trigonal CaLaCu₂Si₂ [P-3m1] by r²SCAN => interband ε2 (0.5 eV) 35, interband ε2 (0.75 eV) 40, interband ε2 (1 eV) 31, interband ε2 (1.25 eV) 21, interband ε2 (1.5 eV) 18, interband ε2 (2 eV) 11
cubic VFeIrGa [F-43m] by r²SCAN => interband ε2 (0.5 eV) 52, interband ε2 (0.75 eV) 46, interband ε2 (1 eV) 39, interband ε2 (1.25 eV) 37, interband ε2 (1.5 eV) 31, interband ε2 (2 eV) 27
tetragonal Hf₂FeRu [P4/mmm] by r²SCAN => interband ε2 (3 eV) 21, interband ε2 (5 eV) 12
tetragonal W₂GaSi₃ [P4mm] by r²SCAN => interband ε2 (0.5 eV) 30, interband ε2 (0.75 eV) 15, interband ε2 (1 eV) 13, interband ε2 (1.25 eV) 9.8, interband ε2 (1.5 eV) 7.7, interband ε2 (2 eV) 7.7
SrIrAl [P4/nmm] by r²SCAN => interband ε2 (3 eV) 13, interband ε2 (5 eV) 4.7
Ho2RuB6 [Pbam] by r²SCAN => interband ε2 (0.5 eV) 13, interband ε2 (0.75 eV) 8.2, interband ε2 (1 eV) 12, interband ε2 (1.25 eV) 13, interband ε2 (1.5 eV) 16, interband ε2 (2 eV) 18
monoclinic LaAuZn₁₁ [C2/m] by r²SCAN => interband ε2 (3 eV) 11, interband ε2 (5 eV) 5.3
ThGa [Pnma] by r²SCAN => interband ε2 (3 eV) 14, interband ε2 (5 eV) 7.8
orthorhombic CuSeF [Pmn2₁] by r²SCAN => interband ε2 (0.5 eV) 40, interband ε2 (0.75 eV) 40, interband ε2 (1 eV) 31, interband ε2 (1.25 eV) 15, interband ε2 (1.5 eV) 13, interband ε2 (2 eV) 11
tetragonal LiMgPb₂ [P4/mmm] by r²SCAN => interband ε2 (0.5 eV) 98, interband ε2 (0.75 eV) 35, interband ε2 (1 eV) 15, interband ε2 (1.25 eV) 7.8, interband ε2 (1.5 eV) 4.6, interband ε2 (2 eV) 2.1
tetragonal La₄CSb₂ [I4/mmm] by r²SCAN+rVV10 => interband ε2 (0.5 eV) 32, interband ε2 (0.75 eV) 17, interband ε2 (1 eV) 10, interband ε2 (1.25 eV) 7.1, interband ε2 (1.5 eV) 5.9, interband ε2 (2 eV) 8.9
tetragonal Y₂Cu₄AlSi₃ [P-4m2] by r²SCAN => interband ε2 (0.5 eV) 61, interband ε2 (0.75 eV) 28, interband ε2 (1 eV) 22, interband ε2 (1.25 eV) 16, interband ε2 (1.5 eV) 14, interband ε2 (2 eV) 16